First-principles data

Crystal, Symmetry, Case, Method, ε(3+/2+) − Ev [eV], Ec − ε(3+/2+) [eV], ε(2+/+) − Ev [eV], Ec − ε(2+/+) [eV], ε(+/-) − Ev [eV], Ec − ε(+/-) [eV]
Hf3GeO8, "P-43m, no. 215", "N on the O site (N_O), on the 4e position, fractional coordinates 0.2, 0.2, 0.2", hybrid DFT (HSE06), 0.94, 5.16, 1.51, 4.59, 1.82, 4.28